Simulation summary

| Formula | Functional | Result |
|---|---|---|
| P hopping along Si²⁺-O-Ge(for Si⁴⁺) at a Si(001)/SiO2 interface, model A (across 27: Si-O-Si 161°) with charge +1 | PET-MAD (a learned potential) | defect formation energy relative to the atom in c-Si and an equally charged host 3.44 eV; migration energy barrier 0.789 eV |
| a Σ11(113) grain boundary in Rh with Si for its tight atom | r2SCAN | mean segregation energy ΔE_seg per point defect 0.0172 eV; grain boundary energy (GBE) 0.524 J/m²; volume expansion per unit boundary area 1.13 Å; resistance-area product 0.7151 fΩ m² |
| oxygen on a monolayer of Zn on Os on Re(0001) at +4.3% strain | the mean of r2SCAN and BEEF-vdW | O chemisorption energy at 1/4 ML -2.41 eV; E_ads(O) from 1/4 to 1/2 ML -2.12 eV; differential adsorption energy of oxygen on going from 1/2 to 1 monolayer -0.228 eV; energy to exchange the top two layers with adsorbed oxygen 0.95 eV per atom |
| P hopping along O-Si⁴⁺-CH2(for O) at a Si(111)/SiO2 interface, model A (around 37: Si-O-Si 159° and 132°) | PET-MAD (a learned potential) | E_final − E_initial for the jump 0.102 eV; migration energy barrier 2.43 eV |